Calculated properties

* underdense amorphous InGaZnO4 of density 5.24 g/cm³, O atom (neighbours Ga at 1.82 Å (which has 4 O), In at 2.10 Å (4 O), In at 2.12 Å (5 O); 3.36 Å from the defect) at an O vacancy with one H 3.8 Å away (charge 0; as H on metal; the missing O was bonded to 1 In and 2 Zn; the metals nearest to the vacant site are Zn at 1.8 Å, In at 1.9 Å, Zn at 2.1 Å, Zn at 2.5 Å and Zn at 3.2 Å): LAK on r2SCAN geometries (remark: not checked against measurements; a learned potential made the glass; this form is never the stable one in HSE06) A_iso(¹⁷O) -57.2 MHz, smallest-magnitude principal component of the oxygen-17 hyperfine interaction -46.8 MHz, principal value of A(¹⁷O) with the second-largest magnitude -47.0 MHz, ¹⁷O hyperfine coupling A_zz (largest-magnitude principal value) -77.7 MHz